## polar dissociation of an isolated CHF=CH molecule to C₂HF⁺ and H⁻ by electron impact, parent molecule: 2-fluorovinyl radical
CCSD(T)//ωB97X-D3(BJ) results
remark: not checked against measurements
thermochemical threshold energy at 0 K: 12.50 eV

## reaction MoO₂ClI(g) + e⁻ → MoO₂I⁺(g) + Cl(g) + 2e⁻
CCSD(T)//ωB97X-D3(BJ) results
remark: not checked against measurements; some of this molecule's thresholds have a large triples correction
thermochemical threshold energy at 0 K: 13.11 eV

## process TaCl₅(NH₃)(g) + e⁻ → TaCl₄(NH₃)(g) + Cl⁺(g) + 2e⁻
ωB97M-V//ωB97X-D3(BJ) results
remark: not checked against measurements
thermochemical threshold energy at 0 K: 16.62 eV

## gas-phase dissociative ionization e⁻ + SnMe(CF3) → SnMe + CF3⁺ + 2 e⁻
ωB97M-V//ωB97X-D3(BJ) results
remark: not checked against measurements
thermochemical threshold energy at 0 K: 11.44 eV

## reaction CF₂ClI(g) + e⁻ → CF₂I⁺(g) + Cl(g) + 2e⁻
r²SCAN-D4//ωB97X-D3(BJ) results
thermochemical threshold energy at 0 K: 11.40 eV

## gas-phase DEA reaction CoI(CO) + e⁻ → Co(CO)⁻ + I
B2GP-PLYP-D3(BJ)//ωB97X-D3(BJ) results
remark: not checked against measurements
thermochemical threshold energy at 0 K: 2.93 eV

## process TiHCl(g) + e⁻ → TiH(g) + Cl⁺(g) + 2e⁻
B2GP-PLYP-D3(BJ)//ωB97X-D3(BJ) results
remark: not checked against measurements
thermochemical threshold energy at 0 K: 17.81 eV

## electron-impact dissociative attachment of SrI₂ gas forming SrI and I⁻
r²SCAN-D4//ωB97X-D3(BJ) results
remark: not checked against measurements
thermochemical threshold energy at 0 K: 0.69 eV

## polar dissociation of an isolated Ru(OAc)₂ molecule to Ru(OAc)⁺ and OAc⁻ by electron impact
PBE0-D3(BJ)//ωB97X-D3(BJ) results
remark: not checked against measurements
thermochemical threshold energy at 0 K: 8.74 eV

## e + Zr(NCO)₄ → NCO + Zr(NCO)₃+ + 2e (dissociative ionization, gas phase)
PBE0-D3(BJ)//ωB97X-D3(BJ) results
remark: not checked against measurements
thermochemical threshold energy at 0 K: 12.32 eV

## gas-phase ion-pair formation e⁻ + SbH2Me → SbH2⁻ + CH3⁺ + e⁻
PBE0-D3(BJ)//ωB97X-D3(BJ) results
remark: not checked against measurements
thermochemical threshold energy at 0 K: 11.05 eV

## gas-phase ion-pair formation e⁻ + AlH2(OEt) → AlH(OEt)⁺ + H⁻ + e⁻
PBE0-D3(BJ)//ωB97X-D3(BJ) results
remark: not checked against measurements
thermochemical threshold energy at 0 K: 9.65 eV